low-density amorphous structure of InGaZnO<sub>4</sub> at 5.24 grams per cubic centimetre, Zn atom (bonded to 3 O and 1 H; to 4 O without the defect; 1.89 Å from the defect) at an O vacancy holding one H (charge +1; as H on metal; the missing O was bonded to 1 In, 2 Ga and 1 Zn; nearest metals Ga at 2.0 Å, Ga at 2.0 Å, Zn at 2.1 Å, In at 2.4 Å and Zn at 3.7 Å)
functional: HSE06 on r2SCAN geometries
remark: such values missed their lab check; a learned potential made the glass; the structure isn't a minimum in HSE06
⁶⁷Zn quadrupolar coupling constant C_Q: -35.1 MHz